## isolated slab of 16 cation layers cleaved from bulk rutile TiO2 (P42/mnm) along the (001) plane, bare surfaces
r2SCAN+rVV10 results
remark: not checked against measurements
surface stress along the 4.58 Å cell edge (tensile positive): 1.03 N/m
in-plane surface stress normal to the 4.58 Å lattice vector (positive = tensile): 1.03 N/m
magnitude of the surface shear stress along the 4.58 Å cell edge: 0.01 N/m